Computed values

Ruddlesden-Popper phase Ca3Ti2O7, (001) film, ε∥ = 0% (biaxial), Cmc2₁, ideal RP axes a ≤ b; r²SCAN+rVV10 (remark: this method missed its lab check; the cell is polar, so this may be a frozen ferroelectric's response; r2SCAN+rVV10 missed a lab check of how strain shifts anatase's soft mode); soft-mode dielectric strength normalised to the sum over all polar phonons (E ∥ a) 0.63; soft-mode share of the b-axis lattice permittivity 0.63